Simulation summary

Calculations on MeOH adsorbed on amorphous HfO2 with 6.7 OH per nm² (0.84 intact molecules per nm²) with r2SCAN+rVV10 (remark: one small patch, and a learned potential made the glass) yield a substrate deformation energy E_def,sub of 0.55 eV, an adsorbate preparation energy of 0.05 eV, an interaction energy of the strained adsorbate and surface in the distortion/interaction analysis of -1.74 eV, an E_ads,nl (nonlocal dispersion part of the adsorption energy) of -0.26 eV, a ZPE change on adsorption of 0.08 eV and a highest adsorbate harmonic frequency of 3108 1/cm.

With HISS, we obtain for fluorine incorporated in place of oxygen in an amorphous InGaZnO4 network quenched at 270 kelvin per picosecond (O site originally coordinated by Zn (1.93 Å) and two In (2.06 and 2.13 Å)) (remark: a learned potential made the glass; not checked against measurements; one site in one model) a reaction energy for filling the oxygen vacancy with ½F2 (charge state 0 → +1, Fermi level at the CBM, negative if favorable) of -4.90 eV and a reaction energy for filling the oxygen vacancy with ½F2 (charge state +2 → +1, Fermi level at the CBM, negative if favorable) of -5.27 eV.

Calculations on the gas-phase electron-impact dissociative ionization ReF5 + e⁻ → F⁺ + ReF4 + 2e⁻ with ωB97M-V//ωB97X-D3(BJ) (remark: not checked against measurements) yield a thermodynamic threshold (T = 0 K) of 21.48 eV.

Calculations on polar orthorhombic Hf0.5Zr0.5O2 (space group 29) with cation-site Al at 6.25% and compensating O vacancies on 1.56% of the O sublattice ((001) epitaxial film, +2% biaxial strain, alloy modeled by one Hf15Zr15Al2O63 SQS) with DFT-LDA (remark: not checked against measurements) yield an orientationally averaged static dielectric constant, clamped cell of 26.6, a clamped out-of-plane dielectric constant of the film (static) of 29.3, a mean electronic dielectric constant of 5.20, a clamped static relative permittivity along a (long axis) of 21.3, a clamped static relative permittivity along b of 29.2 and a clamped static relative permittivity along the polar axis c of 29.3.

Calculations on the oxidation of the Si–Ge bond in the SiGe cluster model SiH(SiH3)2-GeH3 by H2O2 in aqueous solution (1 M etchant, +3 explicit H2O, multi-step oxidation) with r2SCAN-D4/SMD//B3LYP-D4 (remark: this method missed its lab check; the change with temperature is unreliable; ωB97M-V's barriers for Ge and SiGe are far above those from measured etch rates) yield a log10 of the reaction rate per bond in 1/s from the Eyring equation at 80 °C with 1 M etchant of -2.9.

With r2SCAN-D4/SMD//B3LYP-D4, we obtain for the aqueous oxidation of the Si-H bond of Si(SiH3)3-H (a cluster model of silicon) by H2SO5 (3 further explicit waters, etchant at 1 mol/L, its parts already together, one-step oxidation) (remark: this method missed its lab check; B3LYP-D4 and ωB97M-V disagree, so the saddle may be misplaced) an activation free energy at 25 °C (largest rise from the reactants or any earlier minimum) of 75.8 kJ mol⁻¹ and a decadic logarithm of the Eyring–Polanyi rate per bond in s⁻¹ at 25 °C with the pre-formed etchant complex at 1 mol dm⁻³ of -0.5.

With r2SCAN meta-GGA, we obtain for a Mo substitutional on C (Mo(C)) in zinc-blende silicon carbide a r_min(Mo–Si), charge state q = +2 of 2.26 Å, a molybdenum displacement from the lattice site in the +2 charge state of 0.94 Å, a r_min(Mo–Si), charge state q = +1 of 2.23 Å, a molybdenum displacement from the lattice site in the +1 charge state of 0.98 Å, a r_min(Mo–Si), charge state q = 0 of 2.22 Å and a molybdenum displacement from the lattice site in the 0 charge state of 1.03 Å.

With ωB97M-V/SMD//B3LYP-D4, we obtain for the Si-Si oxidation step for SiGe in aqueous H2O2 (cluster model: SiH(GeH3)2-SiH3) (extra explicit H2O: 3, etchant: 1 mol/L, mechanism: one-step oxidation) (remark: this method missed its lab check) an electronic complexation energy (reactant complex minus separated reactants) of -23.9 kJ mol⁻¹, an electronic energy of the transition state relative to the separated reactants (2 Si-O bonds form, Si-Si breaks, O-O breaks and 4 H transfers) of 74.8 kJ/mol and a ΔEel(separated reactants → product complex) of -517.6 kJ mol⁻¹.

With CCSD(T)//ωB97X-D3(BJ), we obtain for the formation of the SOI2⁺/O⁻ ion pair (cation rearranged) in electron collisions with free SO2I2 molecules (remark: not checked against measurements) a thermodynamic threshold (T = 0 K) of 11.81 eV.

With HSE06 hybrid DFT, we obtain for an As dangling-bond defect (two As–Ga back bonds, one As–Al) in the interfacial region of Al2O3 on As-terminated GaAs(001) (1.0 Å into the GaAs from interface 2, the lower As-terminated (001) face of GaAs against Al2O3, total charge 0, reaction: among the atoms of As• + HF, a step that breaks As-H and Al-F and forms As-H and Al-F) (remark: one path at one site in one model; a more direct path may be much lower; the dangling bond's spin starts on another atom; an end point may not be fully relaxed; more than one step, with one saddle converged; not checked against measurements) a forward reaction barrier of 1.96 eV and a reverse barrier of 0.86 eV.

With ωB97M-V//r2SCAN+rVV10 with a CCSD(T) cluster correction, we obtain for the reaction CH3* → CH2* + H* (decomposition of an adsorbed fragment; the group's H moves to a surface C atom that is bonded to its site) at the two atoms of one dimer (C-CH3 and bare C) on otherwise H-covered diamond(001)-2×1 (1.01 nm² cell) (remark: r2SCAN+rVV10 missed its lab check on barriers) an activation energy of 1.69 eV and a reverse barrier of 1.98 eV.

Calculations on an isolated pair of neutral Be and O atoms (lowest electronic state found, relative to the separate atoms) with scalar-relativistic PBE0 (remark: not checked against measurements) yield an interatomic potential at 0.6 Å of 62.35 eV, an interatomic potential at 0.7 Å of 35.18 eV, an interatomic potential at 0.8 Å of 17.44 eV, an interatomic potential at 0.9 Å of 6.636 eV, an interatomic potential at 1 Å of 0.527 eV and an interatomic potential at 1.1 Å of -2.685 eV.

With CCSD(T)//ωB97X-D3(BJ), we obtain for the Ta(CH3)3Cl + SiH3Cl abstraction channel of the gas-phase Ta(CH3)3Cl2 + SiH3 reaction (remark: the same calculation in ωB97M-V missed its lab check on transition metals' reaction enthalpies; strong spin-orbit coupling is left out) a molar reaction enthalpy ΔrH at T = 298 K of -24.4 kJ mol⁻¹.

With PBE0-D3(BJ)//ωB97X-D3(BJ), we obtain for gaseous GaBr2I (name: dibromoiodogallium) (remark: not checked against measurements) a first adiabatic ionization energy of 9.67 eV and an electron affinity (adiabatic) of 2.10 eV.

With r2SCAN meta-GGA, we obtain for P diffusing interstitially in iridium (Ir) (Fm-3m) (P in 4-fold Ir coordination at the rate-determining saddle point for three-dimensional diffusion) (remark: rough, from a coarse k-mesh) a defect relaxation volume of 22.0 Å^3.

With r2SCAN meta-GGA, we obtain for antipolar o-Hf0.5Zr0.5O2 (Pbca) with uncompensated V_O on 1.56% of O sites (εxx = εyy = -2% referred to the polar phase's (001) plane, this phase's own lowest-energy orientation, one SQS realization, Hf16Zr16O63) (remark: not checked against measurements) a pseudocubic short-axis length of 4.951 Å, a pseudocubic lattice parameter bpc, with apc ≤ bpc ≤ cpc of 5.158 Å and a length of the longest pseudocubic cell edge of 5.253 Å.

Calculations on the V_Al–P complex in titanium aluminide (TiAl) (P4/mmm) (P coordinated by 8 Ti and 4 Al) with RPBE on rescaled r2SCAN geometries (remark: not checked against measurements; run without spin, though r2SCAN would give the crystal moments) yield an Eb of interstitial P to the vacancy (no ZPE, Eb > 0 for attraction) of 3.93 eV and a trapping energy of interstitial phosphorus at the vacancy (positive if trapping is favourable, including r2SCAN zero-point energy) of 3.98 eV.

Calculations on Cu on Ge's site in GeSi3 (P-4m2) (an ordered alloy) with DD-RSH-CAM (remark: a charge may not be stable; a further charge may be stable; this method missed its lab check) yield a lowest thermodynamically stable charge state of -2 e.

Calculations on the etch reaction Co(s) + 2 HCl(g) + PMe3(g) → CoCl2(PMe3)(g) + H2(g) of Co bulk crystal (P63/mmc) with RPBE//r2SCAN+rVV10 (remark: only r2SCAN+rVV10 has a lab check's verdict; another spin state is close in energy) yield an energy of the overall reaction per atom removed of -0.23 eV.

Calculations on the gas-phase electron-impact dissociative ionization CoCl(NH2) + e⁻ → Cl⁺ + Co(NH2) + 2e⁻ with ωB97M-V//ωB97X-D3(BJ) (remark: not checked against measurements; spin-contaminated) yield a thermodynamic threshold (T = 0 K) of 17.43 eV.

Calculations on the reaction [C2H4O]H* + MoCl5 → [C2H4O]MoCl4* + HCl at a full inhibitor layer of ethanol (bound by EtOH → C2H5O* + ½ H2; 4.2 per nm²) on clean Pt(111) (1.67 nm² supercell, gas pressure 10 Pa) with transition-state theory on rev-vdW-DF2//r2SCAN+rVV10 (remark: not checked against measurements; the reference layer relaxed to a lower form; with estimated vibrations) yield an Arrhenius activation energy of the reaction from the adsorbed state at 400 °C of 1.00 eV, a decadic logarithm of the rate coefficient in s⁻¹ for reaction out of the adsorbed state at 400 °C of 5.7 and a decadic logarithm of the reaction probability per incident molecule at 400 °C of -7.2.

With r2SCAN meta-GGA, we obtain for Hf on Ge's site in rutile GeO2 (P42/mnm) (charge 0, atom: O with 2 Ge at 1.86 to 1.87 Å and 1 Hf at 2.03 Å, 2.0 Å from the defect) a net Bader charge on O in the ground state of -1.31 e and a Δq_Bader(O) relative to the pristine bulk of -0.02 e.

Calculations on O-vacancy defect near the interface of an amorphous HfO2 film on amorphous SiO2 (5.5 Å into the amorphous HfO2 from interface 1, total charge +1, reaction: H in the O vacancy → the vacancy + H on a nearby anion) with r2SCAN + transition-state theory with a kT/h prefactor (remark: one path at one site in one model; not checked against measurements) yield a log10 kf (kf in s⁻¹, ZPE-corrected) at 125 °C of -22.5 and a log10 kf (kf in s⁻¹, ZPE-corrected) at 400 °C of -7.8.

With r2SCAN meta-GGA, we obtain for a freestanding (110) thin film (t = 1.88 nm) of scandium trialuminide (Al3Sc) (Pm-3m) (conduction along [001] at 300 K, decomposed by atomic-sphere projection, 13 layers of atoms, each face ending in aluminum) a proportion of the total ballistic conductance G_bal in atomic plane 7 from the top (a plane of aluminum) of 2.8 %.

With r2SCAN+rVV10, we obtain for SiMe3F adsorbed on bare Ru(0001) (0.99 intact molecules per nm²) (remark: at best metastable, as a reacted form is lower in r2SCAN+rVV10) a net atoms-in-molecules (Bader) charge on the adsorbate of -0.05 e and a ΔΦ_ads of -1.05 eV.

With transition-state theory on rev-vdW-DF2//r2SCAN+rVV10, we obtain for the reaction O-H* + HfCl4 → O-HfCl3* + HCl at a full inhibitor layer of butyltrihydroxysilane (bound by Si(nBu)(OH)3 + H* → SiC4H11O2* + H2O; 2.8 per nm²), less one molecule per cell, on a-SiO2 with an OH site density of 4.1 sites/nm² (1.45 nm² supercell, gas pressure 10 Pa) (remark: not checked against measurements; one patch of a glass that a learned potential made; the slab has a lower form; with estimated vibrations) an Arrhenius activation energy for desorption of the gaseous product at 250 °C of 0.30 eV and a log10 k in s⁻¹ for the product desorption step at 250 °C of 12.7.

Calculations on the aqueous conversion of [Cu(CH3O3S)(H2O)5]⁺ (octahedral, doublet, ligand bound by 1 sulfuryl O) to [Cu(CH3O3S)(H2O)4]⁺ (square pyramidal, doublet, ligand bound by 1 sulfuryl O) (balanced by liquid water; ligand, in any protonation state: methanesulfonate) with r2SCAN-D4/SMD//B3LYP-D4 with no outer waters (remark: not checked against measurements) yield a standard Gibbs energy change (ΔG°, 25 °C) of 2.6 kJ mol⁻¹.

Calculations on (001)-oriented polar orthorhombic Hf0.5Zr0.5O2 (space group Pca2_1) between short-circuited (110)-oriented molybdenum electrodes (8 cation planes thick, ordered alloy, bcc Mo strained to fit the film, abrupt single-domain model, polarization counted from cubic fluorite, with 1 O removed for each outermost cation at its top interface, polarized toward the top interface) with r2SCAN+rVV10 (remark: not checked against measurements) yield a Pz(mid-film structure) − Pz(cubic fluorite) at zero field of 43.4 μC/cm2, an electric displacement D at the film center of 40.7 μC/cm2, an out-of-plane strain at the film centre with respect to bulk constrained to the same in-plane lattice of 0.3 % and an avg. out-of-plane polar cation–anion offset (bulk) of 0.29 Å.

With DFT (PBEsol), we obtain for polar orthorhombic (Pca21) Hf0.5Zr0.5O2 with Al on 12.5% of the cation sites and W on 6.25% of the cation sites (stress-free, one quasi-random Hf13Zr13Al4W2O64 cell, single domain, axis 1 the long one and 3 along the polarization as counted from fluorite) (remark: not checked against measurements) an elastic tensor component C11 of 226 GPa, an elastic tensor component C22 of 332 GPa, an elastic tensor component C33 of 342 GPa, an elastic tensor component C23 of 107 GPa, an elastic tensor component C13 of 57 GPa and an elastic tensor component C12 of 85 GPa.

Calculations on an O atom (neighbours Zn at 1.97 Å (which has 4 O), Zn at 2.00 Å (4 O), Zn at 2.01 Å (4 O), Zn at 2.03 Å (4 O)) in a-In–Ga–Zn–O with cation ratio In:Ga:Zn = 1:1:2 (quenched structure 3, no defects, broadening of 1 eV, energy axis shifted so the ZnO peak matches experiment) with LAK with a full core hole on r2SCAN geometries (remark: such values missed their lab check; a learned potential made the glass) yield a X-ray absorption onset E_onset at the O K edge (0.25 Mb criterion) of 532.35 eV, an E_centroid (O K-edge XAS, 528–548 eV) of 538.24 eV, an O K-edge NEXAFS peak position (1st of 2) of 535.5 eV and a photon energy of O K-edge absorption peak 2 of 2 of 540.2 eV.

With transition-state theory on optB88-vdW//r2SCAN+rVV10, we obtain for bis(cyclopentadienyl)ruthenium adsorbed on a full inhibitor layer of trimethoxy(propyl)silane (bound by Si(nPr)(OMe)3 → SiC5H13O2* + CH3O*; 1.7 per nm²), less one molecule per cell, on bare TiN(100) slab (surface cell area 1.78 nm²) (remark: not checked against measurements; with estimated vibrations) an Arrhenius activation energy of molecular desorption at 250 °C of 0.92 eV, a log10[k_des,mol (s⁻¹)] at 150 °C of 5.3, a log10[k_des,mol (s⁻¹)] at 250 °C of 7.5 and a log10[k_des,mol (s⁻¹)] at 350 °C of 8.9.

With HSE06 hybrid DFT, we obtain for substitutional C neighboring substitutional S (C(Si)–S(Si)) in diamond cubic silicon (Fd-3m) (charge +1, spin 1/2, about C3v symmetry, nucleus: Si with 4 Si at 2.36 Å, 7.19 Å from the atom with the most spin, mean of 3 alike) (remark: sensitive to the k-mesh; the isotropic part lacks core polarization) a weakest principal silicon-29 hyperfine coupling of -2.64 MHz, an intermediate-magnitude principal value of the ²⁹Si hyperfine tensor of -2.86 MHz and a largest-magnitude principal value of the ²⁹Si hyperfine tensor of -5.03 MHz.